DFT results

The etch step (*O)2SiCl2 + HF(g) → (*O)SiCl2F + *OH (HF breaking the Si-O back bond; once the site has reacted with 1 HCl) on OH-terminated SiO₂(101) (α-cristobalite, single silanols, 4.9 OH nm⁻²) (1.63 nm² surface cell) was studied in HSE06-D3(BJ)//r2SCAN+rVV10 with a CCSD(T) cluster correction (remark: not checked against measurements), where its E_ads = E(surface + reactant) − E(surface) − E(reactant) equals -0.59 eV and its energy of the product state with respect to the non-interacting reactants equals 0.08 eV.
Within RPBE//r2SCAN+rVV10, the etch step (*Si)SiH2Cl + H2O(g) → *SiH + SiH2Cl(OH)(g) (H2O breaking the last Si-Si back bond) on Si(111), with one H on each top Si atom (1.15 nm² cell) (remark: not checked against measurements) is found to have an E_ads of the reactant prior to reaction (more negative = stronger binding) of 0.03 eV, a reaction energy ΔE = E(separated products) − E(separated reactants) of -0.83 eV, a ΔE_rxn (separated reactants → adsorbed products, before desorption) of -0.68 eV and a desorption energy (E_des) of the gas-phase product of -0.15 eV.